Computed values

Calculations on a pair made of a Nb substitutional on Zr and a Sr substitutional on Zr in monoclinic zirconium oxide (P2₁/c, No. 14) (charge 0, spin 1/2, about C1 symmetry, nucleus: O with 2 Zr at 2.04 to 2.10 Å, 1 O at 2.09 Å and 1 Sr at 2.38 Å, with the most spin) with HSE (remark: this charge is never the stable one) yield an isotropic part of the ¹⁷O hyperfine tensor of -55.8 MHz, an axial component of the ¹⁷O hyperfine tensor, (A∥ − A_iso)/2 of -87.4 MHz, a ¹⁷O quadrupolar coupling constant CQ of -8.70 MHz, an asymmetry parameter of the electric-field-gradient (EFG) tensor of 0.26, a Voronoi atomic spin population ρ of 0.538 electrons and a s contribution to the site's PAW-sphere spin magnetisation of 0.011 electrons.
With HSE, we obtain for Sc on Al's site next to a vacancy of Al in wurtzite AlN (P63mc) (charge 0, spin 3/2, about Cs symmetry, nucleus: Al with 4 N at 1.88 to 1.89 Å, 1.89 Å from the atom with the most spin, mean of 2 alike) (remark: the isotropic part lacks core polarization) an aluminum-27 A-tensor principal value closest to zero of -6.62 MHz, an aluminum-27 A-tensor principal value ranked second by magnitude of -7.98 MHz and a principal ²⁷Al hyperfine coupling of largest magnitude of -8.19 MHz.